{"compound": "clean (111) facet of Cu", "system": "RuO4 adsorbed on a full inhibitor layer of 1,2,4-triazole (bound by triazole → C2H2N3* + ½ H2; 5.4 per nm²), supercell area of 1.48 nm²", "method": "transition-state theory on rev-vdW-DF2//r2SCAN+rVV10", "remark": "not checked against measurements; it binds more strongly between the inhibitors; with estimated vibrations", "Arrhenius activation energy of molecular desorption (250 °C) [eV]": 0.30, "log10 of the rate constant of molecular desorption in s⁻¹ (150 °C)": 11.8, "log10 of the rate constant of molecular desorption in s⁻¹ (250 °C)": 12.5, "log10 of the rate constant of molecular desorption in s⁻¹ (350 °C)": 13.0}
{"compound": "amorphous mixed oxide of indium, gallium and zinc in the atomic proportions 3:1:2", "system": "O atom (bonded to 4 In; 3.14 Å from the defect) at an O vacancy (charge 0; the missing O was bonded to 2 In, 1 Ga and 1 Zn; nearest metals In at 1.5 Å, In at 1.7 Å, Ga at 2.3 Å, Zn at 2.9 Å and Ga at 3.4 Å)", "method": "HSE06 on r2SCAN geometries", "remark": "such values missed their lab check; a learned potential made the glass; includes a lasting rearrangement of the glass", "quadrupole coupling C_Q of ¹⁷O [MHz]": 1.97}
{"compound": "OH-terminated α-cristobalite SiO2(101) with 4.9 OH nm⁻² as single silanols", "system": "reaction O-H* + SiH3(NSi2H6) → O-SiH2(NSi2H6)* + H2 (first ligand exchange), simulation cell of area 1.63 nm²", "method": "RPBE//r2SCAN+rVV10", "remark": "not checked against measurements; includes a rearrangement after desorption", "desorption energy of the gaseous product [eV]": -0.19}
{"compound": "HfO2", "space_group": "P21/c", "system": "baddeleyite structure, axes a < b < c, β = 100°, in shear on (110) along [00-1], other stresses relaxed", "method": "r2SCAN meta-GGA", "volume change (at 1.4% shear strain) [%]": 0.1, "volume change (at 3.5% shear strain) [%]": 0.3, "volume change (at 7% shear strain) [%]": 0.6, "volume change (at 8.8% shear strain) [%]": 0.8, "volume change (at 10.5% shear strain) [%]": 1.2, "volume change (at 11.3% shear strain) [%]": 1.4}
{"compound": "gas-phase dissociative electron attachment e⁻ + Rh(iPr-amd) → Rh + iPr-amd⁻", "system": "iPr-amd: N,N'-diisopropylacetamidinato", "method": "B2GP-PLYP-D3(BJ)//ωB97X-D3(BJ)", "remark": "not checked against measurements; a ground state's spin is unsure; an atom's spin-orbit lowering may be too small", "thermochemical threshold energy at 0 K [eV]": 1.16}
{"compound": "I abstraction from SiIN(C(CH3)(NCH(CH3)2))(CH(CH3)2)* by the Ni-terminated δ-Ni2Si(100) surface (axes b < a < c) to form SiN(C(CH3)(NCH(CH3)2))(CH(CH3)2)* + I*", "method": "harmonic transition-state theory on RPBE//rev-vdW-DF2", "remark": "the barrier may be too low, as DFT didn't follow the whole path", "log10 of the forward rate constant in s⁻¹ (200 °C)": 12.2, "log10 of the forward rate constant in s⁻¹ (300 °C)": 12.2, "log10 of the forward rate constant in s⁻¹ (400 °C)": 12.3}
{"compound": "rubidium–indium neutral-atom pair in isolation", "system": "lowest electronic state found, positive when In carries the partial positive charge", "method": "scalar-relativistic r2SCAN", "dipole moment (0.3 Å apart) [D]": -0.86, "dipole moment (0.35 Å apart) [D]": -4.13, "dipole moment (0.4 Å apart) [D]": 1.34, "dipole moment (0.45 Å apart) [D]": -1.75, "dipole moment (0.5 Å apart) [D]": -1.82, "dipole moment (0.6 Å apart) [D]": -3.33}
{"compound": "pristine TiN(100)", "system": "Mo atom (bonded to 6 C) of intact adsorbed Mo(CO)6, adsorbate coverage of 0.86 per nm²", "method": "r2SCAN on r2SCAN+rVV10 geometries", "Bader charge of Mo (ground state) [e]": 1.38, "Bader charge of Mo (with the core hole, counting its charge) [e]": 1.05, "adsorbate's gain of Bader electrons with the core hole (which overstates the charge transfer)": 0.81}
{"compound": "alpha-aluminium oxide", "system": "C interstitial, total spin moment of 0 μB in the +2 charge state and 1 μB in the +1 charge state, with a metastable structure in the +2 charge state", "method": "DD-r2SCAN", "remark": "the same atoms are lower as another defect; one charge is never the lowest (negative U)", "transition level above valence band (+2/+1) [eV]": 4.99, "transition level below conduction band (+2/+1) [eV]": 5.16}
{"compound": "amorphous In-Ga oxide (In:Ga = 3:1)", "system": "In atom (bonded to 5 O; 3.77 Å from the defect) at an O vacancy (charge 0; the missing O was bonded to 3 In; nearest metals In at 1.7 Å, In at 2.0 Å, In at 2.1 Å, In at 3.7 Å and In at 3.7 Å)", "method": "LAK on r2SCAN geometries", "remark": "such values missed their lab check, which had only other elements; a learned potential made the glass; the structure isn't a minimum in HSE06; it may ionize in a larger cell", "quadrupole coupling C_Q of ¹¹⁵In [MHz]": 137}
{"compound": "titanium disilicide (TiSi2)", "space_group": "No. 70", "system": "Si self-interstitial, two Si atoms sharing one Si site, lowest in energy of those found, axes labeled by increasing length (a shortest, c longest)", "method": "RPBE + dilute-defect thermodynamics with r2SCAN vibrations", "remark": "not checked against measurements", "log10 of the equilibrium concentration per lattice site at 400 °C (stoichiometric crystal)": -16.0, "log10 of the equilibrium concentration per lattice site at 400 °C (0.2 at.% excess Si)": -11.0, "log10 of the equilibrium concentration per lattice site at 400 °C (0.2 at.% excess Ti)": -20.4}
{"compound": "gas-phase EI fragmentation Ru(O)H + e⁻ → [RuH]⁺ + O + 2e⁻", "method": "PBE0-D3(BJ)//ωB97X-D3(BJ)", "remark": "not checked against measurements; a ground state's spin is unsure", "thermochemical threshold energy at 0 K [eV]": 13.06}
{"compound": "C(0001) (graphite)", "system": "one impact of a neutral 48 eV Ar atom, incident along the normal, aimed at a point 0.1 Å from the highest C atom, on a line that passes 0.10 Å from C at the top and 1.36 Å from C at the top, slab at 0 K, depths below the host's highest atom, negative above it", "method": "r2SCAN molecular dynamics", "remark": "one trajectory, not a mean", "gain in potential energy (at 182.6 fs) [eV]": 16.95, "gain in potential energy (at 347.7 fs) [eV]": 11.58}
{"compound": "a-In-Ga-O (cation ratio In:Ga = 1:2)", "system": "Ga atom (bonded to 4 O at 1.83 to 1.88 Å), melt-quench model no. 2, without defects", "method": "LAK on r2SCAN geometries", "remark": "such values missed their lab check; a learned potential made the glass", "quadrupole coupling C_Q of ⁷¹Ga [MHz]": 12.4}
{"compound": "SiH2 adsorbed on a β-Si3N4(0001) surface terminated with 6.0 NH2 nm⁻² and 6.0 NH nm⁻²", "system": "molecularly adsorbed at 0.67 per nm²", "method": "r2SCAN+rVV10", "deformation energy of the surface [eV]": 0.39, "deformation energy of the adsorbate [eV]": 0.01, "interaction energy of the deformed adsorbate and surface [eV]": -2.27, "nonlocal dispersion term of the adsorption energy [eV]": -0.15, "zero-point energy change on adsorption [eV]": 0.13, "highest harmonic wavenumber of the adsorbate [cm-1]": 1996}
{"compound": "hydrogen-covered 2×1 silicon (001) surface", "system": "band of the scissor of GeH2 bonded to two Si (one mode per cell) at the reacting site before the step H* + H* → H2(g) (with both atoms from the first of two neighbouring top atoms that aren't dimerised (SiH-H and GeH-H); each site atom also has an outer H), simulation cell of 2.4 nm²", "method": "rev-vdW-DF2", "remark": "not checked against measurements", "infrared intensity (per cell, field normal to the surface) [km/mol]": 6.8}